Formula, System, Theory, Remark, Result
germanium dangling bond with two O back-bonds and one Ge back-bond near the GeO2/Ge(001) interface (model no. 2), "1.1 Å into the amorphous GeO2 from interface 1, total charge 0, reaction: Ge• + HCl → Ge-Cl + H", HSE06, "one path at one site in one model; the released atom ends up bonded, not free; may include a change elsewhere in the stack; the start is hardly a minimum; not checked against measurements", energy of the initial state relative to the neutral dangling bond alone and HCl in the gas 0.73 eV
a Si dangling bond (backed by three Si) near the interface of HfO2 on Si(001), "0.6 Å into the Si from interface 1, the upper (001) face of Si against HfO2, total charge 0, reaction: Si• + HCl → Si-Cl + H", r²SCAN+rVV10, "one path at one site in one model; the bonds that change differ from those named; the released atom ends up bonded, not free; not checked against measurements", energy of the initial state relative to the neutral dangling bond alone and HCl in the gas 0.76 eV; energy of the final state relative to the neutral dangling bond alone and HCl in the gas -0.65 eV